Formula; Space group; System; Method; Unit-cell edge length a [angstrom]; Unit-cell edge length c [angstrom]; Average bond length at the dopant site (4 nearest neighbors) [angstrom]; Relative change in mean atomic volume [%]
ordered Hg0.5Cd0.5S0.5Te0.5; P-4m2; P atom occupying a S lattice site, on 1 of 8 sublattice sites; r²SCAN; 4.380; 12.58; 2.493; -0.396